DFT results

crystal, symmetry, method, D(EF) [per eV per atom]
tetragonal Fe7Ga, "I4/mmm, No. 139", r2SCAN meta-GGA, 0.53
monoclinic Ti2V, "P2_1/m, No. 11", r2SCAN meta-GGA, 1.13
TiNbAs, Pnma, r2SCAN meta-GGA, 0.49
tetragonal Y2Sc6O, "I4/mmm, No. 139", r2SCAN meta-GGA, 1.21
tetragonal TiV2Mo5, "I4/mmm, No. 139", r2SCAN meta-GGA, 0.71
monoclinic SbAs, "C2/m, No. 12", r2SCAN+rVV10, 0.045
Ni3Sn-type LaAl3, -, r2SCAN meta-GGA, 0.34
Y2NbC2, C2/c, r2SCAN meta-GGA, 0.41
orthorhombic ScPt2Al, "Pmmm, No. 47", r2SCAN meta-GGA, 0.33
orthorhombic Ni3Si, "Pmmn, No. 59", r2SCAN meta-GGA, 0.52
BaMoCoP2, I-4m2, r2SCAN meta-GGA, 0.64
monoclinic Ba6Au2NS, "P2_1/c, No. 14", r2SCAN+rVV10, 0.71
V2W4Al3C3, C2/c, r2SCAN meta-GGA, 0.65
Tl5Te3, I4/mcm, r2SCAN+rVV10, 0.31
YZrBi, I4/mmm, r2SCAN+rVV10, 0.80
cubic VIrAl2, "Fm-3m, No. 225", r2SCAN meta-GGA, 0.36